First-principles data

With RPBE, we obtain for Mg at the (11-23)[1-100] symmetric tilt boundary in hexagonal close-packed Ru (1.21 solute atoms per nm²) (remark: the same calculation in r2SCAN missed its lab check) a min. E_seg, E(most stable segregation site) − E(most stable site in bulk Ru) of -1.23 eV.